Calculations on a Cd-on-In substitution in a sheet of InTe (1 in every 18 substituted) with DFT (PBEsol) yield a lattice parameter a of 4.312 Å, a separation of the outermost nuclei along the surface normal of 5.566 Å, an average distance from the dopant site to its 4 nearest neighbors of 2.793 Å and a relative variation of the area per atom of 1.073 %.

Calculations on a Si-on-In substitution in InSb (1 in every 16 substituted) with DFT (PBEsol) yield a lattice parameter a of 6.507 Å, an average distance from the dopant site to its 4 nearest neighbors of 2.642 Å and a ΔV/V (per-atom volumes) of -0.858 %.